Simulation summary

With r²SCAN molecular dynamics, we obtain for one impact of a neutral 50 eV Ar atom on a-SiO2 (free OH areal density 1.4 nm⁻²) (incident at 75° from the normal, on a line that passes 1.57 Å from O 0.6 Å below the top and 1.87 Å from O 0.4 Å below the top, slab at 0 K, depths below the host's highest atom, negative above it) (remark: one trajectory, not a mean; a learned potential made the glass) a nearest-neighbor distance of the projectile at t = 0.8 fs of 3.37 Å, a nearest-neighbor distance of the projectile at t = 5 fs of 3.16 Å, a nearest-neighbor distance of the projectile at t = 9.2 fs of 3.07 Å, a nearest-neighbor distance of the projectile at t = 13.4 fs of 2.59 Å, a nearest-neighbor distance of the projectile at t = 17.6 fs of 2.13 Å and a nearest-neighbor distance of the projectile at t = 21.9 fs of 1.86 Å.

With PBE0-D3(BJ)//ωB97X-D3(BJ), we obtain for the gas-phase dissociative electron attachment e⁻ + Hf(NHMe)(OMe)3 → Hf(OMe)3 + NHMe⁻ (remark: not checked against measurements) a thermochemical threshold at 0 K of 3.73 eV.

With B2GP-PLYP-D3(BJ)//ωB97X-D3(BJ), we obtain for the electron-induced heterolytic cleavage TeOBr2 → TeOBr⁺ + Br⁻ in the gas phase (remark: not checked against measurements) a thermochemical threshold at 0 K of 7.68 eV.

With rev-vdW-DF2, we obtain for the reaction WO(N(CH3)2)* → W(N(CH3)2)* + O* on W(110) (remark: this method puts whole depositions too far uphill) a reaction energy for separately adsorbed reactants and products of 0.39 eV.

With LAK on r²SCAN geometries, we obtain for an O atom (bonded to 1 In, 1 Ga and 2 Zn; 3.24 Å from the defect) at an O vacancy (charge +2; the missing O was bonded to 1 In and 2 Ga; nearest metals In at 2.0 Å, Ga at 2.6 Å, Ga at 2.7 Å, Zn at 3.1 Å and Zn at 3.3 Å) in amorphous mixed oxide of indium, gallium and zinc in the atomic proportions 2:1:1 (remark: such values missed their lab check; a learned potential made the glass) a ¹⁷O QCC (C_Q) of 2.49 MHz.

Calculations on wurtzite Al0.75Sc0.25N with Gd on 2.08% of the cation sites (stress-free, one quasi-random Al35Sc12GdN48 cell, single domain) with r2SCAN meta-GGA (remark: not checked against measurements) yield an e33 piezoelectric coefficient of 2.14 C/m2, an e31 piezoelectric coefficient of -0.67 C/m2, an e15 piezoelectric coefficient of -0.28 C/m2 and an effective thin-film piezoelectric coefficient e31,f of -1.76 C/m2.

Calculations on a pair made of a hydrogen interstitial defect and strontium on the hafnium site in monoclinic hafnium oxide in P2_1/c (spin-polarized, total moment 0 μB at charge state +1 and 1 μB at charge state 0) with HSE06 hybrid DFT (remark: one charge is never the lowest (negative U); such energies were too low in their lab check) yield an E_em for electron capture at q = +1 (vertical, if radiative) of 0.44 eV.

Calculations on Cl⁻ production by DEA to gas-phase GaCl3(PH3) with GaCl2(PH3) as the neutral fragment with ωB97M-V//ωB97X-D3(BJ) (remark: not checked against measurements) yield a thermochemical threshold at 0 K of 0.75 eV.